Computed values

compound & system & method & remark & result \\
\hline
the reaction AlH2(N(CH3)2)* → AlH2* + N(CH3)2* on Al/Ru-terminated RuAl(110) & - & harmonic transition-state theory on rev-vdW-DF2 & this method missed its lab check on barriers & log10 of the forward rate constant in s⁻¹ (200 °C) 0.4; log10 of the forward rate constant in s⁻¹ (300 °C) 2.2; log10 of the forward rate constant in s⁻¹ (400 °C) 3.6; log10 of the backward rate constant in s⁻¹ (300 °C, per site at unit coverages) 10.9; log10 of the reaction probability per collision from the gas (300 °C) 0.0 \\
reaction Al(N(CH$_3$)$_2$)3* + CuCl* → Al(N(CH$_3$)$_2$)3Cl* + Cu* on Al/Cu-terminated η2-CuAl(001) (axes b < c < a) & - & harmonic transition-state theory on RPBE//rev-vdW-DF2 & - & log10 of the forward rate constant in s⁻¹ (200 °C, per site at unit coverages) -1.3; log10 of the forward rate constant in s⁻¹ (300 °C, per site at unit coverages) 1.0; log10 of the forward rate constant in s⁻¹ (400 °C, per site at unit coverages) 2.6; log10 of the backward rate constant in s⁻¹ (300 °C, per site at unit coverages) 7.4 \\
the reaction HCOOH* → HCOO* + H* on Ir(211) precovered with 1.8 CH2CHCH2 per nm² & 1.09 nm² cell & harmonic transition-state theory on RPBE//rev-vdW-DF2 & the barrier may be too low, as DFT didn't follow the whole path & log10 of the forward rate constant in s⁻¹ (200 °C) 13.0; log10 of the forward rate constant in s⁻¹ (300 °C) 13.1; log10 of the forward rate constant in s⁻¹ (400 °C) 13.1; log10 of the backward rate constant in s⁻¹ (300 °C, per site at unit coverages) 2.4 \\
SiH(CH$_3$)$_3$* → SiH(CH$_3$)$_2$* + CH$_3$* on Mo(110) with 7.1 CH$_3$/nm² preadsorbed & 1.12 nm² of surface per periodic cell & harmonic transition-state theory on optB88-vdW//rev-vdW-DF2 & the same calculation in rev-vdW-DF2 missed its lab check on clean surfaces' barriers; the layer rearranges into a higher form than its reference, and a lower one may exist; only an estimate, as no saddle converged; may be too fast, as any rise to the separated fragments isn't counted & log10 of the forward rate constant in s⁻¹ (200 °C) -15.0; log10 of the forward rate constant in s⁻¹ (300 °C) -10.7; log10 of the forward rate constant in s⁻¹ (400 °C) -7.7; log10 of the reaction probability per collision from the gas (300 °C, if the layer doesn't block it) -22.8 \\
the reaction CH3CHCH3* → CH3CHCH2* + H* on N/Ti-terminated TiN(100) & - & harmonic transition-state theory on RPBE//rev-vdW-DF2 & - & log10 of the forward rate constant in s⁻¹ (200 °C) 0.9; log10 of the forward rate constant in s⁻¹ (300 °C) 3.1; log10 of the forward rate constant in s⁻¹ (400 °C) 4.6; log10 of the backward rate constant in s⁻¹ (300 °C, per site at unit coverages) 7.9 \\
reaction HfCp2* → Hf(cyclo[CCHCHCHCH])(Cp)* + H* on Hf/N-terminated HfN(100) & - & harmonic transition-state theory on rev-vdW-DF2 & this method missed its lab check on barriers & log10 of the forward rate constant in s⁻¹ (200 °C) 5.0; log10 of the forward rate constant in s⁻¹ (300 °C) 6.4; log10 of the forward rate constant in s⁻¹ (400 °C) 7.4; log10 of the backward rate constant in s⁻¹ (300 °C, per site at unit coverages) -0.5 \\
decomposition of surface-bound N$_2$O to surface-bound NO and N on Ru(0001) with 5.9 coadsorbed Cl atoms per nm² & 1.02 nm² of surface per periodic cell & harmonic transition-state theory on optB88-vdW//rev-vdW-DF2 & the same calculation in rev-vdW-DF2 missed its lab check on clean surfaces' barriers & log10 of the forward rate constant in s⁻¹ (200 °C) 10.9; log10 of the forward rate constant in s⁻¹ (300 °C) 11.1; log10 of the forward rate constant in s⁻¹ (400 °C) 11.2; log10 of the backward rate constant in s⁻¹ (300 °C, per site at unit coverages) -5.3; log10 of the reaction probability per collision from the gas (300 °C, if the layer doesn't block it) 0.0 \\
TiCl$_4$* + Si* → TiCl$_3$* + SiCl* on the Si/Ti-terminated Ti$_5$Si$_3$(0001) surface & - & harmonic transition-state theory on r2SCAN+rVV10//rev-vdW-DF2 & the same calculation in rev-vdW-DF2 missed its lab check on barriers; run without spin, with rev-vdW-DF2's change with spin added; the program warned about an electronic state; only an estimate, as no saddle converged & log10 of the forward rate constant in s⁻¹ (200 °C, per site at unit coverages) 5.0; log10 of the forward rate constant in s⁻¹ (300 °C, per site at unit coverages) 6.4; log10 of the forward rate constant in s⁻¹ (400 °C, per site at unit coverages) 7.3; log10 of the backward rate constant in s⁻¹ (300 °C, per site at unit coverages) -1.1 \\
TaI$_5$* + Si* → TaI$_4$* + SiI* step on Si-terminated TaSi$_2$(10$\bar{1}$2) bearing a Si precoverage of 11.8 atoms per nm² & 1.53 nm² of surface per periodic cell & harmonic transition-state theory on rev-vdW-DF2 & this method missed its lab check on clean surfaces' barriers; an adsorbed state may be short-lived; the surface itself rearranges; the barrier may be too high, as the path starts above the reactants' lowest state; may be too fast, as any rise to the separated fragments isn't counted & log10 of the forward rate constant in s⁻¹ (200 °C, per site at unit coverages) 3.4; log10 of the forward rate constant in s⁻¹ (300 °C, per site at unit coverages) 5.0; log10 of the forward rate constant in s⁻¹ (400 °C, per site at unit coverages) 6.1 \\
surface reaction Rh(hfac)(CO)$_2$* -> Rh(CF$_3$C(O)CC(CF$_3$)O)(CO)$_2$* + H* over the (111) facet of Rh precovered with 10.2 Si per nm² & 1.57 nm² cell, hfac: hexafluoroacetylacetonate & harmonic transition-state theory on RPBE//rev-vdW-DF2 & the surface itself rearranges; the barrier may be too high, as the path starts above the reactants' lowest state; may be too fast, as any rise to the separated fragments isn't counted & log10 of the forward rate constant in s⁻¹ (200 °C) 6.4; log10 of the forward rate constant in s⁻¹ (300 °C) 7.5; log10 of the forward rate constant in s⁻¹ (400 °C) 8.3 \\
CH$_3$CCH(a) → CH$_3$CC(a) + H(a) on the Al-terminated (100) face of NiAl & - & harmonic transition-state theory on optB88-vdW//rev-vdW-DF2 & the same calculation in rev-vdW-DF2 missed its lab check on barriers & log10 of the forward rate constant in s⁻¹ (200 °C) 0.3; log10 of the forward rate constant in s⁻¹ (300 °C) 2.6; log10 of the forward rate constant in s⁻¹ (400 °C) 4.2; log10 of the backward rate constant in s⁻¹ (300 °C, per site at unit coverages) 4.8; log10 of the reaction probability per collision from the gas (300 °C) 0.0 \\
ZrF$_2$* + H* → ZrF* + HF* step on Al-terminated ZrAl$_3$(110) with the D0₂₃ structure & - & harmonic transition-state theory on rev-vdW-DF2 & this method missed its lab check on barriers; the saddle is only one stage's, and another may be higher; DFT didn't follow the whole path & log10 of the forward rate constant in s⁻¹ (200 °C, per site at unit coverages) -10.5; log10 of the forward rate constant in s⁻¹ (300 °C, per site at unit coverages) -6.2; log10 of the forward rate constant in s⁻¹ (400 °C, per site at unit coverages) -3.2; log10 of the backward rate constant in s⁻¹ (300 °C, per site at unit coverages) 11.0 \\
decomposition of AlH(CH$_3$)$_2$* to Al(CH$_3$)$_2$* + H* over Al/Rh-terminated RhAl(110) in the presence of coadsorbed CH$_3$ (7.9 nm⁻²) & 1.01 nm² of surface per periodic cell & harmonic transition-state theory on r2SCAN+rVV10//rev-vdW-DF2 & the same calculation in rev-vdW-DF2 missed its lab check on clean surfaces' barriers; the surface itself rearranges; the layer rearranges into a higher form than its reference, and a lower one may exist & log10 of the forward rate constant in s⁻¹ (200 °C) 10.2; log10 of the forward rate constant in s⁻¹ (300 °C) 10.3; log10 of the forward rate constant in s⁻¹ (400 °C) 10.3; log10 of the backward rate constant in s⁻¹ (300 °C, per site at unit coverages) 4.5 \\
dissociation of adsorbed CH$_3$CH$_2$CH$_2$ into adsorbed CH$_3$CHCH$_2$ and H on the Co/Si-terminated CoSi$_2$(110) surface & - & harmonic transition-state theory on RPBE//rev-vdW-DF2 & - & log10 of the forward rate constant in s⁻¹ (200 °C) 5.8; log10 of the forward rate constant in s⁻¹ (300 °C) 7.0; log10 of the forward rate constant in s⁻¹ (400 °C) 8.0; log10 of the backward rate constant in s⁻¹ (300 °C, per site at unit coverages) 6.5 \\
Co(tmeda)Cl$_2$(ads) + Al(ads) → Co(tmeda)Cl(ads) + AlCl(ads) on Co(0001) & tmeda: tetramethylethylenediamine & harmonic transition-state theory on RPBE//rev-vdW-DF2 & a bond is so stretched that an adsorbate may be little more than its pieces; only an estimate, as no saddle converged & log10 of the forward rate constant in s⁻¹ (200 °C, per site at unit coverages) 12.8; log10 of the forward rate constant in s⁻¹ (300 °C, per site at unit coverages) 12.9; log10 of the forward rate constant in s⁻¹ (400 °C, per site at unit coverages) 12.9 \\
the reaction Ni(CH2CHCH2)(Cp)* → Ni(CH2CHCH)(Cp)* + H* on Ni-terminated δ-Ni2Si(100) (axes b < a < c) precovered with 22.9 Ni per nm² & 1.05 nm² cell & harmonic transition-state theory on RPBE//rev-vdW-DF2 & an adsorbate's ring lies on the surface, and has nearly left its metal; an adsorbed state may be short-lived; the barrier may be too high, as the path starts above the reactants' lowest state; the program warned about an electronic state; may be too fast, as any rise to the separated fragments isn't counted & log10 of the forward rate constant in s⁻¹ (200 °C) 8.2; log10 of the forward rate constant in s⁻¹ (300 °C) 8.9; log10 of the forward rate constant in s⁻¹ (400 °C) 9.5 \\
reaction Ti(N(CH3)2)2(Cp)* → Ti(N(CH3)2)(Cp)* + N(CH3)2* on Si/Ti-terminated C54-TiSi2(131) (axes a < b < c) & - & harmonic transition-state theory on r2SCAN+rVV10//rev-vdW-DF2 & the same calculation in rev-vdW-DF2 missed its lab check on barriers; no saddle was found on the path & log10 of the forward rate constant in s⁻¹ (200 °C) 12.6; log10 of the forward rate constant in s⁻¹ (300 °C) 13.0; log10 of the forward rate constant in s⁻¹ (400 °C) 13.1; log10 of the backward rate constant in s⁻¹ (300 °C, per site at unit coverages) 6.3 \\
Si$_2$Cl$_6$* dissociation to 2 SiCl$_3$* on the Si termination of NbSi$_2$(10$\bar{1}$2), precovered with 5.2 Br per nm² & 1.53 nm² of surface per periodic cell & harmonic transition-state theory on optB88-vdW//rev-vdW-DF2 & the same calculation in rev-vdW-DF2 missed its lab check on clean surfaces' barriers; the surface itself rearranges; the barrier may be too low, as DFT didn't follow the whole path; may be too fast, as any rise to the separated fragments isn't counted & log10 of the forward rate constant in s⁻¹ (200 °C) -3.8; log10 of the forward rate constant in s⁻¹ (300 °C) -1.0; log10 of the forward rate constant in s⁻¹ (400 °C) 1.1 \\
Ta(NH$_3$)F$_5$* decomposition to TaF$_5$* and NH$_3$* over the N-terminated (10$\bar{1}$1) facet of epsilon-TaN & - & harmonic transition-state theory on rev-vdW-DF2 & this method missed its lab check on barriers & log10 of the forward rate constant in s⁻¹ (200 °C) 6.0; log10 of the forward rate constant in s⁻¹ (300 °C) 7.5; log10 of the forward rate constant in s⁻¹ (400 °C) 8.6; log10 of the backward rate constant in s⁻¹ (300 °C, per site at unit coverages) 2.5 \\
the reaction CH4* → CH3* + H* on Si-terminated Mo3Si(110) precovered with 7.4 CH3 per nm² & 1.35 nm² cell & harmonic transition-state theory on RPBE//rev-vdW-DF2 & the layer has a lower arrangement that the search missed; the barrier may be too high, as the path starts above the reactants' lowest state; the layer rearranges into a higher form than its reference, and a lower one may exist & log10 of the forward rate constant in s⁻¹ (200 °C) -11.3; log10 of the forward rate constant in s⁻¹ (300 °C) -7.7; log10 of the forward rate constant in s⁻¹ (400 °C) -5.1; log10 of the reaction probability per collision from the gas (300 °C, if the layer doesn't block it) -20.8 \\